Computed values

hybrid DFT (HSE06) run on diamond cubic Si in Fd-3m, Pt on Si's site, charge +1, spin 1/2, about C3v symmetry, nucleus: Si with 3 Si at 2.35 to 2.36 Å and 1 Pt at 2.37 Å, with the most spin finished: spin density integrated over the atom's Voronoi cell = 0.230 electrons, Ns↑ − Ns↓ in the atom's PAW sphere = 0.011 electrons, local p-channel spin population (PAW-sphere projection) = 0.090 electrons